{"compound": "CaAg2SnS4", "space_group": "I-42m, No. 121", "system": "(100)-oriented surface, 15.3-Å-thick slab", "method": "r²SCAN+D3(BJ)-ATM", "electron affinity [eV]": 4.23}
{"compound": "In3Al2P4As", "space_group": "C2, No. 5", "system": "(100)-oriented surface, 4.5-Å-thick slab", "method": "HSE06", "electron affinity [eV]": 4.29}
{"compound": "silver gallium telluride", "space_group": "R3m, No. 160", "system": "(11-20)-oriented surface, 11.1-Å-thick slab", "method": "r²SCAN+SOC", "electron affinity [eV]": 4.51}
{"compound": "scandium aluminate", "system": "(010)-oriented film, ≈8-Å-thick layer with the outermost Sc substituted by In, indices in the ordered crystal's lattice basis", "method": "LDA", "electron affinity [eV]": 4.47}
{"compound": "wurtzite indium bismuthide", "system": "(11-20)-oriented surface, 7.1-Å-thick slab", "method": "PBEsol", "electron affinity [eV]": 4.12}
{"compound": "Bi4Sb2SeTe8", "space_group": "Cm", "system": "sheet, 2 layers", "method": "BEEF-vdW", "remark": "doubtful", "electron affinity [eV]": 4.76}
{"compound": "CdSnGe2O6", "space_group": "C2/c", "system": "(010) surface, 10.0 Å film", "method": "SG4", "electron affinity [eV]": 3.86}
{"compound": "Cs2SnCl4Br2", "space_group": "I4/mmm, No. 139", "system": "(100)-oriented surface, 3.8-Å-thick slab", "method": "PBEsol", "electron affinity [eV]": 4.14}
{"compound": "AgHg2InS4", "space_group": "Cm", "system": "(010) surface, 8.2 Å film", "method": "MS-PBEl", "electron affinity [eV]": 4.09}
{"compound": "AgTl3Te2", "space_group": "P21/c, No. 14", "system": "(010)-oriented surface, 11.1-Å-thick slab", "method": "HSE06", "remark": "doubtful: differences from other cells or methods may come from unequal k-meshes, smearings or other settings", "electron affinity [eV]": 3.57}
{"compound": "AgInSe2", "space_group": "R3m", "system": "(11-20) surface, 8.6 Å film", "method": "r²SCAN+D3(BJ)", "electron affinity [eV]": 4.66}
{"compound": "Ga3Al2P5", "space_group": "C2, No. 5", "system": "(100)-oriented surface, 4.3-Å-thick slab", "method": "r²SCAN+D3(BJ)", "electron affinity [eV]": 4.12}
{"compound": "CoI3", "space_group": "C2/m, No. 12", "system": "2D form, 2-layer slab", "method": "rVV10", "electron affinity [eV]": 4.84}
{"compound": "Cu2AlBSe4", "space_group": "I-4", "system": "(100) surface, 5.4 Å film", "method": "r2SCAN", "remark": "doubtful: the cells may differ in a second way, such as a distortion that only some of them made, so their differences needn't come from the stated change", "electron affinity [eV]": 4.74}
{"compound": "In2GaAlSe6", "space_group": "C2/c, No. 15", "system": "(001)-oriented surface, 7.9-Å-thick slab", "method": "r2SCAN", "electron affinity [eV]": 4.24}
{"compound": "Hf2PtSe3Te3", "system": "2D form", "method": "LDA", "electron affinity [eV]": 4.77}